Task: estimate the r2SCAN+rVV10, at 0 K, by one route result for MnH3AsO6 in P63, no. 173.
Answer: P_s 42.4 μC/cm2